Simulation summary

With optB86b-vdW, we obtain for AuSe2 in Pbca (no spin) a volume of 23.7 Å³ per atom.

With r2SCAN, we obtain for BaGa2MoS6 in P1 a theoretical band gap of 0.00 eV.

Calculations on CO in Pnma with derived from diffusion Monte Carlo on cohesion (with LDA's fixed nodes) and from the RPA on formation and cohesion (on r2SCAN's orbitals) yield a shortfall of the RPA's cohesive energy of 0.27 eV per atom.

Calculations on V3O4 in I4_1md with r2SCAN yield a formation energy of -2.52 eV per atom.

With r2SCAN, we obtain for RbBaLuIrO6 in F-43m a formation energy of -2.28 eV per atom.

Calculations on Ta2OsSi in P4_2/n with r2SCAN yield a density of 15.32 g/cm³, an energy above competing phases of 34 meV/atom, a cohesive energy of 7.71 eV/atom and a states at Fermi level of 0.39 per eV per atom.

Calculations on GdIrO3 in I4/mmm with r2SCAN yield a volume of 13.3 Å³ per atom.

With HSE06, we obtain for CuSi2N3 in Imm2 a theoretical least direct gap of 3.40 eV.